Computed values

Crystal & System & Theory & Remark & Result \\
\hline
P6₃mc phase of ZnO with 1.39% of its zinc atoms replaced by yttrium (5.9×10²⁰ cm⁻³) & periodic array of neutral dopants, at the undoped r2SCAN lattice & DFT-r2SCAN & not checked against measurements & average relative change in lattice parameter for an unconstrained cell 0.247 %; c-axis lattice strain upon cell relaxation 0.124 %; lattice strain perpendicular to the c axis upon cell relaxation 0.308 %; doping-induced linear strain coefficient β (ε = βN) 4.19 Å³; calculated ΔE_g from dopant-induced strain only -0.009 eV \\
P6₃mc phase of InN with 2.78% of its nitrogen atoms replaced by tellurium (8.9×10²⁰ cm⁻³) & periodic array of neutral dopants, at the undoped r2SCAN lattice & DFT-r2SCAN & not checked against measurements & average relative change in lattice parameter for an unconstrained cell 0.862 %; c-axis lattice strain upon cell relaxation 0.995 %; lattice strain perpendicular to the c axis upon cell relaxation 0.795 %; doping-induced linear strain coefficient β (ε = βN) 9.68 Å³ \\